Simulation summary

compound	case	method	remark	result
fluorinated (-111) face of monoclinic-phase HfO2 carrying 18.3 fluorine atoms per square nanometer	F atom (bonded to Mo, and to Hf of the surface) of intact adsorbed MoF6, surface concentration Γ = 0.76 nm⁻²	r2SCAN ΔSCF on r2SCAN+rVV10 geometries	not checked against measurements; the surface is metastable, as it has a lower form; a bond of the surface opens	F 1s binding energy minus that of F bonded to Mo in gaseous MoF6 0.03 eV; initial-state contribution to the F 1s core-level shift relative to F bonded to Mo in gas-phase MoF6 1.01 eV; final-state component ΔE_final of the F 1s shift from F bonded to Mo in MoF6 gas -0.98 eV
clean AlN(10-10)	F atom (bonded to Al of the surface; one of 2 alike) of reacted XeF2 (split into Xe (on Al) and 2 × F (on Al)), surface concentration Γ = 1.08 nm⁻²	HSE06 ΔSCF on r2SCAN+rVV10 geometries	not checked against measurements; other products may be lower	F 1s binding energy minus that of F bonded to Xe in gaseous XeF2 -2.15 eV